[SevenNet-0 (machine-learned potential)] TiIrSi in Pnma, no. 62, +1.2% uniaxial strain along [010]: strain energy per atom = 0.420 meV/atom, longitudinal stress in uniaxial tension (+) or compression (−) = 0.731 GPa